DFT results

Li3P in Pm-3n by vdW-DF2 → theoretical minimum vertical band gap 1.325 eV
Al<sub>2</sub>BGa<sub>3</sub>P<sub>6</sub> in #156, on the lattice of Ga3Al2BAs6 by GW (G0W0 from r²SCAN) → theoretical minimum vertical band gap 1.312 eV
Al<sub>2</sub>N<sub>4</sub>SnZn in #82 by AM05 → theoretical minimum vertical band gap 1.756 eV
BiAlSe3 in R3m by DFT (LDA) → theoretical minimum vertical band gap 0.907 eV
AlPSi in #156, -1.5% uniaxial strain along [0001] by DD-PBE0 → theoretical minimum vertical band gap 2.384 eV
AuI<sub>2</sub>Rb in #194 by DFT-PBEsol → theoretical minimum vertical band gap 3.080 eV
Ag2CdTiSe2Te2 in Fmm2 by DFT-HSE06 → theoretical minimum vertical band gap 1.362 eV, m<sub>h</sub>* (harmonic average over directions) 0.609 m_e
Ag<sub>2</sub>S<sub>3</sub>Si in #9, -3% uniaxial strain along [010], other dimensions held by r²SCAN+D3(BJ)-ATM → theoretical minimum vertical band gap 1.968 eV